According to DFT-r2SCAN, an In vacancy near the interface of pseudomorphic In0.5Ga0.5As on InP(001) (8.1 Å into the In0.5Ga0.5As from interface 1, at a site bonded to 4 As) (remark: one site in one model; shallow levels aren't counted; the defect moves or rebonds away from this site) has a q (E_VBM ≤ E_F ≤ E_CBM, In0.5Ga0.5As) of 1 e.
At the DFT-HSE06 level, arsenic on the aluminum site near the interface of Al2O3 on cation-terminated In0.5Ga0.5As(001) (3.2 Å into the amorphous Al2O3 from interface 1, the upper cation-terminated (001) face of In0.5Ga0.5As against Al2O3, at a site bonded to 4 O) (remark: one site in one model; shallow levels aren't counted) shows a q (E_VBM ≤ E_F ≤ E_CBM, In0.5Ga0.5As) of 0.00 e.